crystal & system & method & remark & core-level As 3d5/2 binding energy (from the vacuum level of the adsorbate-free surface, calibrated to one measured line) [eV] \\
\hline
bare GaAs(110) surface & surface As atom (bonded to 3 Ga, and to C of the adsorbate; 0.4 Å below the adsorbate-free surface's top heavy atom) beside intact adsorbed hexafluoroacetylacetone (enol), adsorption density 0.74 nm⁻² & HSE06 ΔSCF on r2SCAN+rVV10 geometries & its lab check passed, but had no case like this; its calibration, in a metal, may not carry over & 46.34 \\